Formula, Symmetry, Theory, Remark, Result
GaSiTe3, C2/m, r2SCAN+rVV10, elastically unstable, second-order elastic constant C44 -17.8 GPa; second-order elastic constant C55 6.9 GPa; second-order elastic constant C66 5.6 GPa; second-order elastic constant C15 2.4 GPa; second-order elastic constant C25 -0.2 GPa; second-order elastic constant C35 -4.4 GPa
Ti2Ni3Pt3, Pmmm, r2SCAN, -, second-order elastic constant C44 149 GPa; second-order elastic constant C55 137 GPa; second-order elastic constant C66 137 GPa
PdAgAu, C2, r2SCAN, -, second-order elastic constant C44 32.6 GPa; second-order elastic constant C55 35.9 GPa; second-order elastic constant C66 48.6 GPa; second-order elastic constant C15 16.6 GPa; second-order elastic constant C25 -17.0 GPa; second-order elastic constant C35 3.3 GPa
HfAu4Zn3, "P4/mmm, No. 123", r2SCAN, -, second-order elastic constant C11 186 GPa; second-order elastic constant C12 87.4 GPa; second-order elastic constant C13 132 GPa; second-order elastic constant C33 151 GPa; second-order elastic constant C44 48.4 GPa; second-order elastic constant C66 11.4 GPa